{"formula": "amorphous In-Ga-Zn oxide (In:Ga:Zn = 2:1:1)", "case": "O atom (bonded to 2 In and 1 Ga; 3.42 Å from the defect) at an O vacancy (charge +2; the missing O was bonded to 2 In, 1 Ga and 1 Zn; nearest metals In at 2.1 Å, Ga at 2.4 Å, In at 2.7 Å, Zn at 2.7 Å and In at 3.5 Å)", "xc": "r2SCAN", "remark": "such values missed their lab check; a learned potential made the glass", "oxygen-17 quadrupolar coupling C_Q [MHz]": 5.18, "EFG asymmetry parameter η": 0.29}
{"formula": "the gas-phase ligand exchange PtH(CH3)(cod) + SiH4 → PtH2(cod) + SiH3CH3", "case": "cod: 1,5-cyclooctadiene", "xc": "r2SCAN-D4//ωB97X-D3(BJ)", "remark": "not checked against measurements", "TS enthalpy at 298 K relative to separated reactants (singlet pathway, step 1 of 2) [kJ/mol]": 40.5}
{"formula": "pristine Mo(110) slab", "case": "band of the C-H stretch of CH2 bonded to three Mo (the higher in wavenumber of 2 such; one mode per cell) at the reacting site after the step Me* → CH2* + H* (earlier: Me is adsorbed alone), supercell cross-section 1.1 nm²", "xc": "rev-vdW-DF2", "remark": "the product may have lower forms", "average length of the bonds undergoing the stretching vibration [Å]": 1.106}
{"formula": "Mo3Si", "sg": "#223", "case": "Be substitutional on Si (Be_Si)", "xc": "r2SCAN", "remark": "not checked against measurements", "defect formation energy of dissolved Be, chemical potentials fixed by bulk Be and bulk Si [eV]": 0.91}
{"formula": "Mn ad-cluster of 4 atoms on Ag(111)", "case": "lowest-energy structure found, unreacted with the surface", "xc": "RPBE", "remark": "the same calculation in r2SCAN+rVV10 missed its lab check", "Eb/n relative to isolated adatoms (positive = attractive) [eV]": 0.48, "detachment energy of one atom to an isolated adatom [eV]": 0.75, "Eb = (E_slab + n E_atom − E_cluster/slab)/n [eV]": 1.89, "energy cost of dividing into two surface-bound clusters with 2 and 2 atoms [eV]": 1.26}
{"formula": "aqueous conversion of [WO2(C7H4O3)(OH)2]²⁻ (distorted octahedral, singlet, ligand bound by 1 carboxyl O and 1 phenolic O) to [WO3(C7H4O3)]²⁻ (trigonal bipyramidal, singlet, ligand bound by 1 carboxyl O and 1 phenolic O)", "case": "balanced by liquid water; ligand, in any protonation state: salicylate", "xc": "ωB97M-V/SMD//B3LYP-D4 with no outer waters", "remark": "not checked against measurements", "ΔG° at 25 °C [kJ/mol]": 6.8}
{"formula": "alpha-Al2O3", "case": "Si–C complex (Si_Al–C_Al), charge +1, spin 1/2, about C3 symmetry, nucleus: Al with 6 O at 1.84 to 1.97 Å, 2.84 Å from the atom with the most spin, mean of 3 alike", "xc": "r2SCAN on HSE06 geometries", "²⁷Al CQ [MHz]": 5.59, "integrated spin magnetization in the atom's Voronoi volume [electrons]": 0.001}
{"formula": "monoclinic (P21/c) HfO2 with Al on 3.12% of the cation sites, Y on 3.12% of the cation sites and compensating vacancies on 1.56% of the O sites", "case": "stress-free, one quasi-random Hf30AlYO63 cell", "xc": "LDA", "remark": "not checked against measurements", "E − E_Pca2_1 [meV per formula unit]": -49.0}
{"formula": "reaction Cu(hfac)(cod)* → Cu(CF3C(O)CC(CF3)O)(cod)* + H* on Al/Cu-terminated η2-CuAl(001) (axes b < c < a)", "case": "cod: 1,5-cyclooctadiene, hfac: hexafluoroacetylacetonate", "xc": "harmonic transition-state theory on rev-vdW-DF2", "remark": "this method missed its lab check on barriers; it probably has a faster way to split", "log10 of the reverse rate coefficient in s⁻¹ per surface site at 300 °C, for unit coverages of the reacting species": -1.1, "log10 of the reaction probability per gas-surface collision at 300 °C": 0.0}
{"formula": "Si2CN4", "sg": "#41", "case": "Ag substitutional on C (Ag_C)", "xc": "HSE06", "remark": "less sure for a partly filled d or f shell; the host's gap may be too narrow", "(−2/−3) level relative to the valence band maximum [eV]": 3.53, "(−2/−3) level's depth below the conduction band minimum [eV]": 2.25}
{"formula": "single Nb atom adsorbed at a close-packed step of V(110)", "xc": "PBEsol", "nearest-neighbour distance to V at the foot of the step [Å]": 2.41, "Bader charge at the foot of the step [e]": -0.23, "unsigned Hirshfeld atomic spin moment at the foot of the step [μ_B]": 0.00}
{"formula": "HfSiO4", "sg": "I41/amd", "case": "P on Si's site next to Ti on Hf's site, charge -1, spin 1, about Cs symmetry, nucleus: O with 1 Si at 1.61 Å, 1 Hf at 2.13 Å and 1 Ti at 2.22 Å, 2.22 Å from the atom with the most spin", "xc": "HSE06", "p-orbital spin population in the atom's PAW sphere [electrons]": -0.002}